Calculations on tetragonal Nb2Cr2CN (space group P4mm, tetragonal) with DFT (PBEsol) yield an elastic constant C33 of 524.9 GPa, an elastic constant C44 of 126.2 GPa, a Poisson's ratio (Hill average) of 0.260, a longitudinal speed of sound in a polycrystal of 8.170 km/s, a transverse speed of sound in a polycrystal of 4.651 km/s and an elastic Debye temperature of 690.2 K.

With r²SCAN+D4, we obtain for trigonal MgHg3S4 (space group P3m1, trigonal) an elastic constant C33 of 94.07 GPa, an elastic constant C44 of 12.99 GPa, a highest zone-centre vibration of the computed cell of 352.6 cm⁻¹, a Poisson's ratio (Hill average) of 0.383, a longitudinal speed of sound in a polycrystal of 3.583 km/s and a transverse speed of sound in a polycrystal of 1.561 km/s.

With DFT (PBE), we obtain for rhombohedral NaLiTaNbO6 (space group R3, rhombohedral) an elastic constant C33 of 206.6 GPa, an elastic constant C44 of 45.50 GPa, a highest zone-centre vibration of the computed cell of 887.1 cm⁻¹, an energy of mixing from Li2TaNbO6 and Na2TaNbO6 in the R3 structure of 16.58 meV/atom, a Poisson's ratio (Hill average) of 0.267 and a longitudinal speed of sound in a polycrystal of 5.590 km/s.

With DFT (PBE), we obtain for hexagonal Sc3CuS3Se2 (space group P-62m, hexagonal) an elastic constant C33 of 55.29 GPa, an elastic constant C44 of 0.35 GPa and a Poisson's ratio (Hill average) of 0.462.

With DFT (PBE), we obtain for tetragonal Hf3TiC2N2 (space group P4mm, tetragonal) an elastic constant C33 of 535.0 GPa and an elastic constant C44 of 172.2 GPa.

Calculations on HfNbAlC (space group P-3m1) with DFT (PBE) yield an elastic constant C33 of 270.1 GPa and an elastic constant C44 of 120.0 GPa.

With DFT (PBE), we obtain for WC-type NbN an elastic constant C33 of 761.7 GPa and an elastic constant C44 of 213.8 GPa.

Calculations on tetragonal Co4HfZrSi4 (space group P4/mmm, tetragonal) with DFT (PBE) yield an elastic constant C33 of 326.5 GPa and an elastic constant C44 of 113.4 GPa.

Calculations on trigonal B3N2P (space group P3m1, trigonal) with DFT (PBEsol) yield an elastic constant C33 of 669.1 GPa, an elastic constant C44 of 180.0 GPa, a Poisson's ratio (Hill average) of 0.200 and a Vickers hardness (empirical estimate) of 28.62 GPa.

Calculations on rhombohedral Si5GeSn4 (space group R3m, rhombohedral) with DFT (PBE) yield an elastic constant C33 of 122.2 GPa, an elastic constant C44 of 34.66 GPa, a Poisson's ratio (Hill average) of 0.221 and a Vickers hardness (empirical estimate) of 5.827 GPa.

With DFT (PBE), we obtain for trigonal Ga2CO (space group P3m1, trigonal) an elastic constant C33 of 199.2 GPa, an elastic constant C44 of 60.45 GPa, a Poisson's ratio (Hill average) of 0.303, a longitudinal speed of sound in a polycrystal of 6.149 km/s, a transverse speed of sound in a polycrystal of 3.268 km/s and an elastic Debye temperature of 464.5 K.

Calculations on trigonal Mg3ZnI8 (space group P-3m1, trigonal) with DFT-LDA yield an elastic constant C33 of 38.94 GPa, an elastic constant C44 of 10.67 GPa, a highest zone-centre vibration of the computed cell of 275.5 cm⁻¹, an energy of mixing from MgI2 and ZnI2 in the P-3m1 structure of 4.484 meV/atom and a Poisson's ratio (Hill average) of 0.279.

With r²SCAN+D4, we obtain for rhombohedral GaAlS3 (space group R3c, rhombohedral) an elastic constant C33 of 186.7 GPa, an elastic constant C44 of 38.09 GPa, a Poisson's ratio (Hill average) of 0.302, a longitudinal speed of sound in a polycrystal of 6.790 km/s, a transverse speed of sound in a polycrystal of 3.618 km/s and an elastic Debye temperature of 463.6 K.

Calculations on trigonal HfTa2C3 (space group P-3m1, trigonal) with DFT (PBE) yield an elastic constant C33 of 541.6 GPa and an elastic constant C44 of 241.4 GPa.

With DFT (PBEsol), we obtain for rhombohedral BaSrNF (space group R3m, rhombohedral) an elastic constant C33 of 76.84 GPa, an elastic constant C44 of 14.39 GPa, a Poisson's ratio (Hill average) of 0.313, a longitudinal speed of sound in a polycrystal of 4.070 km/s, a transverse speed of sound in a polycrystal of 2.122 km/s and an elastic Debye temperature of 258.6 K.

Calculations on trigonal Si6Ge5Sn (space group P3m1, trigonal) with DFT (PBE) yield an elastic constant C33 of 149.4 GPa, an elastic constant C44 of 43.93 GPa, a Poisson's ratio (Hill average) of 0.225 and a Vickers hardness (empirical estimate) of 6.935 GPa.